r2SCAN gives a Ga atom (with a share of the trapped electrons; neighbours O at 1.86, 1.87 and 1.93 Å; nearest metal Ga at 2.39 Å; 2.81 Å from the defect) at interstitial H (charge -1; as a hydroxyl; nearest metals Ga at 2.5 Å, Ga at 2.5 Å, Ga at 2.8 Å, Ga at 3.0 Å and Ga at 3.0 Å) in am-Ga2O3 (remark: such values missed their lab check; a learned potential made the glass; metals trap two of the electrons, and in HSE06 such forms are almost never as stable as charge +1; includes a lasting rearrangement of the glass) a quadrupole coupling C_Q of ⁷¹Ga of -28.3 MHz and a field-gradient asymmetry η of 0.69.
ωB97M-V//ωB97X-D3(BJ) predicts that gas-phase SH⁺ formation via e⁻ + V(SH)2 → V(SH) + SH⁺ + 2e⁻ (remark: not checked against measurements) has a thermochemical threshold energy at 0 K of 13.81 eV.